First-principles data

Crystal; Symmetry; System; Functional; Remark; E_f [eV]
tetragonal CoNiSi4; P4/mmm, #123; neutral point defect Co_Ni, 24-atom cell, from the pure elements; vdW-DF; doubtful: it includes the strain energy of another functional's geometry; -0.3
AlCl3; C2/m; neutral Li interstitial, under +2.4% of biaxial strain in the (001) plane, 32-atom cell, Cl-rich; PBE+D3(BJ); -; 0.4
WGeSi; I4mm; neutral Si-on-Ge antisite, 27-atom cell, from the pure elements; SevenNet-l3i5 (machine-learned potential); -; -0.6
Li6VCl8; Fm-3m; neutral Li vacancy, 30-atom cell, from the pure elements; DFT (LDA); -; 2.1
tetragonal SrAl4; I4/mmm, #139; neutral point defect V_Al (5-fold site), 45-atom cell, Al-rich; DFT (r2SCAN); doubtful; 1.2
orthorhombic ruthenium diboride; Pmmn, #59; neutral point defect B_i, 24-atom cell, B-rich; DFT-PBEsol; -; 2.8
hexagonal tungsten carbide; -; neutral point defect N_i, under -1.5% of biaxial strain in the (0001) plane, 36-atom cell, from the pure elements; PET-OMAD-S (machine-learned potential); -; 4.4
SrCd2PSb; P3m1; neutral Sr vacancy, 30-atom cell, from the pure elements; DFT-PBEsol; -; 3.6